DFT results

| compound | space group | method | bulk elastic modulus [GPa] |
|---|---|---|---|
| monoclinic Ca<sub>5</sub>Sn<sub>2</sub>N<sub>6</sub> | C2/m, No. 12 | r²SCAN | 81 |
| rhombohedral ordered Sr<sub>0.75</sub>Ca<sub>0.25</sub>Al<sub>2</sub> | R3m, No. 160 | r²SCAN | 54 |
| orthorhombic CeCrB<sub>4</sub> | Pbam, No. 55 | r²SCAN | 198 |
| monoclinic Rb<sub>2</sub>YBiSe<sub>4</sub> | P2/m, No. 10 | r2SCAN+rVV10 | 40 |
| orthorhombic KTh<sub>2</sub>Se<sub>6</sub> | Immm, No. 71 | r2SCAN+rVV10 | 44 |
| orthorhombic SnIrO<sub>4</sub> | Cmmm, No. 65 | r²SCAN | 235 |
| Cs2AgVS4 | Fddd | r2SCAN+rVV10 | 20 |
| monoclinic C<sub>8</sub>H<sub>8</sub>Cl<sub>2</sub>CoN<sub>2</sub>S<sub>2</sub> | C2/c, No. 15 | r2SCAN+rVV10 | 19 |